Simulation summary

We ran MS2 on the yttrium vanadium sulfide YVS4 in I41/amd, no. 141 and found that its electron effective mass m* is 0.67 m_0.

We ran PBEsol on Na4AlInI6 in C2/m (remark: doubtful: it relaxed to a cell whose proportions differ from the given one's by over 8%) and found that its electron effective mass m* is 0.31 m_0.

We ran v2-sregTM on the tin silicide SnSi5 in I-4m2, no. 119 and found that its electron effective mass m* is 0.29 m_0.

When TlInS2 in R3m is calculated with r²SCAN, the electron effective mass m* is 0.30 m_0.

When the hafnium molybdenum tungsten oxide HfMoWO8 in P3m1, no. 156 is calculated with rVV10 (remark: doubtful: it relaxed to a cell whose proportions differ from the given one's by over 8%), the electron effective mass m* is 0.95 m_0.

When stannite CdAg2GeSe4 is calculated with r²SCAN (remark: doubtful: the gap is so narrow that the bands may be inverted), the electron effective mass m* is 0.06 m_0.

We ran mBJ on RbPbSbCl6 in P312 and found that its electron effective mass m* is 1.47 m_0.

When NaK2AsBr2Cl4 in I4/mmm, no. 139 is calculated with HSE06, the electron effective mass m* is 0.51 m_0.

When Sr4PBiO in I4mm, no. 107 is calculated with r²SCAN, the electron effective mass m* is 0.27 m_0.

We ran r²SCAN on the magnesium zinc indium selenide MgZn2In2Se6 in P1, no. 1 and found that its electron effective mass m* is 0.17 m_0.

We ran LDA on Ga4AlP5 in I-4 (remark: doubtful) and found that its electron effective mass m* is 0.34 m_0.

When the magnesium zirconium titanium oxide MgZrTiO5 in Cmc21, no. 36 is calculated with r²SCAN (remark: doubtful), the electron effective mass m* is 2.50 m_0.

When ordered In0.6Al0.4As0.6P0.4 in R3m, no. 160 is calculated with PBEsol, the electron effective mass m* is 0.05 m_0.

When KH2I in Pmmn, no. 59 is calculated with PBEsol+D3(BJ), the electron effective mass m* is 0.43 m_0.

When Ga2Te2S in Cc, no. 9 is calculated with PBEsol, the electron effective mass m* is 0.37 m_0.

When the rubidium yttrium scandium sulfide Rb2YScS4 in P-3m1, no. 164 is calculated with PBEsol, the electron effective mass m* is 0.66 m_0.